## MnP-type nickel germanide, partner: Cu(111), face: (1 0 0)
r2SCAN+rVV10 results
interfacial adhesion work W_adh with Cu(111) at the r²SCAN+rVV10 level: 2.90 J/m^2
r2SCAN+rVV10 wetting ratio with Cu(111): 0.78
excess energy per unit area of the interface with copper (111) at the r²SCAN+rVV10 level: 1.20 J/m^2

## YNiOs (Imma), partner: Cu(111), face: (1 0 1)
r2SCAN+rVV10 results
interfacial adhesion work W_adh with Cu(111) at the r²SCAN+rVV10 level: 3.97 J/m^2